DFT results

Sc0.35Ga0.65TaO4 (P2/c, no. 13), random-alloy phase by hybrid DFT (HSE06) -> computed energy gap including spin-orbit interaction 5.20 eV, computed minimum direct band gap 5.50 eV, computed bandgap bowing coefficient b 1.04 eV